Simulation summary

r2SCAN+rVV10 run on AbA BcB-stacked MoSe2 bilayer at 0° twist, in-plane lattice strained +2% along both axes, site letters run upward, cations lowercase and anions uppercase (remark: not checked against measurements) finished: bottom-to-top interlayer electron transfer Δn = 1.74 ×10¹² cm⁻²
r2SCAN+rVV10 run on AbA BcB-stacked MoS2 bilayer at 0° twist, in-plane lattice strained +2% along both axes, site letters run upward, cations lowercase and anions uppercase (remark: not checked against measurements) finished: bottom-to-top interlayer electron transfer Δn = 1.93 ×10¹² cm⁻²
r2SCAN+rVV10 run on a parallel bilayer of WSe2 in AbA BcB stacking, under a vertical pressure of 8 GPa, sites lettered from the bottom, anions in capitals (remark: not checked against measurements) finished: bottom-to-top interlayer electron transfer Δn = 4.82 ×10¹² cm⁻²
r2SCAN+rVV10 run on a parallel bilayer of WS2 in AbA BcB stacking, under a vertical pressure of 1 GPa, sites lettered from the bottom, anions in capitals (remark: not checked against measurements) finished: bottom-to-top interlayer electron transfer Δn = 2.21 ×10¹² cm⁻²
r2SCAN+rVV10 run on a parallel bilayer of H-MoTe2 in AbA BcB stacking, at -2% biaxial strain, sites lettered from the bottom, anions in capitals (remark: not checked against measurements) finished: bottom-to-top interlayer electron transfer Δn = 1.19 ×10¹² cm⁻²